The band of the rock of CH3 bonded to Si (the highest in wavenumber of 3 such; 2 modes per cell) at the reacting site after the step O-H* + SiMe3(OEt) → O-SiMe2(OEt)* + CH4 on hydroxylated (101) face of α-cristobalite SiO2 with 4.9 OH nm⁻² present as single silanols (cell area 1.6 nm²) was studied in r²SCAN+rVV10 (remark: the product may have lower forms), where its relative contribution of the named vibration to the band equals 64 %.